Formula, Case, Method, Remark, Result
a Si dangling bond (backed by three Si) near the interface of Al-doped HfO2/SiO2 on Si(001), "0.7 Å into the Si from interface 1, the upper (001) face of Si against SiO2", HSE06, one site in one model, "net spin moment (charge state 0) 1 μB; length of the Si atom's shortest bond, to Si (charge state 0) 2.321 Å; intrinsic atomic orbital (IAO) charge of the Si atom (charge state 0) -0.04 e; largest Hirshfeld spin of one atom, on Si (charge state 0) 0.56 μB"
free-standing 1T-HfS₂ monolayer with Fe at the Hf site, -, HSE06, "such sites, shapes and spins missed their lab check", "net spin moment (charge 0) 4 μB; distance from the Fe atom to its nearest neighbour, S (charge 0) 2.37 Å; Bader charge of the Fe atom (charge 0) 1.35 e; net spin moment (charge -1) 5 μB; distance from the Fe atom to its nearest neighbour, S (charge -1) 2.50 Å; Bader charge of the Fe atom (charge -1) 1.43 e"
V_O + 2 F near the a-HfO₂/a-InGa₃Zn₂O₈ interface, 2.0 Å into the amorphous HfO2 from interface 1, HSE06, one site in one model, "net spin moment (charge state +1) 1 μB; largest Hirshfeld spin of one atom, on O (charge state +1) 0.49 μB"
V_O defect decorated with H and F in the vicinity of the a-SiO₂-on-a-InGaZnO₄ interface (structural model 2), 6.6 Å into the amorphous InGaZnO4 from interface 1, HSE06, one site in one model, net spin moment (charge state +2) 0.00 μB